DFT results

Formula, Case, Theory, Remark, Oxygen-17 quadrupolar coupling C_Q [MHz]
a-InGaZnO4 at a low density of 5.53 g/cm³, "O atom (bonded to 1 In and 2 Ga; 3.79 Å from the defect) at interstitial H (charge +1; as a hydroxyl; nearest metals Ga at 2.4 Å, Ga at 2.6 Å, Zn at 2.6 Å, Zn at 2.9 Å and Ga at 3.0 Å)", HSE06 on r²SCAN geometries, such values missed their lab check; a learned potential made the glass, 5.39